Compound; Symmetry; Case; Functional; Remark; Result
AlAuSeTe; P4mm; -; TPSS; -; electronic DOS in a window of about ±0.2 eV centered on the Fermi energy 0.240 states/eV per atom
Al2C3V5; R-3m; applied [1-100]–[11-20] shear of +3%; hybrid DFT (HSE06); -; "electronic DOS in a window of about ±0.2 eV centered on the Fermi energy 0.373 states/eV per atom; ΔE vs. the undeformed cell 4.997 meV/atom; τ 4.546 GPa"
Co4FeGa3; R-3m; ε_biax = -3% in the (0001) plane, all other strains zero; DFT (PBEsol); -; "electronic DOS in a window of about ±0.2 eV centered on the Fermi energy 0.421 states/eV per atom; spin polarization P close to the Fermi level 50.76 %; maximum site-projected spin moment 2.648 μB; ΔE vs. the undeformed cell 35.85 meV/atom; average in-plane stress (tensile positive) -17.94 GPa"
CuGaO3Zn; P3m1; constrained to the CuZnAlO3 lattice; r²SCAN+D3(BJ); -; electronic DOS in a window of about ±0.2 eV centered on the Fermi energy 0.597 states/eV per atom
Au2SbSn; P4/mmm; +1.6% strain along the [110] axis, no transverse cell relaxation; revTPSS; -; "electronic DOS in a window of about ±0.2 eV centered on the Fermi energy 0.449 states/eV per atom; Fermi velocity averaged over the Fermi surface 11.27 10⁵ m/s; ΔE vs. the undeformed cell 3.081 meV/atom; longitudinal stress in uniaxial tension (+) or compression (−) 2.927 GPa"
Cu3IrTa4; Pmmm; -; DFT (PBEsol); -; electronic DOS in a window of about ±0.2 eV centered on the Fermi energy 0.735 states/eV per atom
SnCdTeSe; P4/mmm; at 2 GPa; DFT-LDA; -; "electronic DOS in a window of about ±0.2 eV centered on the Fermi energy 0.179 states/eV per atom; Fermi velocity averaged over the Fermi surface 7.755 10⁵ m/s"
RhTa5; Cmmm; +3% strain along the [100] axis, no transverse cell relaxation; DFT (r2SCAN); doubtful: the average over energy may be far from the value at the Fermi level itself, and can even change the other way; electronic DOS in a window of about ±0.2 eV centered on the Fermi energy 0.716 states/eV per atom
Mg2RhAl3; R-3m; at 5 GPa; WC; -; electronic DOS in a window of about ±0.2 eV centered on the Fermi energy 0.320 states/eV per atom
AlHgY2; P4/mmm; constrained to the Y2ZnAl lattice; DFT-LDA; -; "electronic DOS in a window of about ±0.2 eV centered on the Fermi energy 0.618 states/eV per atom; Fermi velocity averaged over the Fermi surface 3.095 10⁵ m/s"
Mo2Al3; I4/mmm; on the lattice of Fe2Al3; DFT (PBEsol); doubtful; electronic DOS in a window of about ±0.2 eV centered on the Fermi energy 0.832 states/eV per atom
CoCuSe2; P-4m2; -; r²SCAN+SOC; not the ground state; "electronic DOS in a window of about ±0.2 eV centered on the Fermi energy 0.883 states/eV per atom; maximum site-projected spin moment 2.209 μB; maximum absolute local orbital moment 0.157 μB"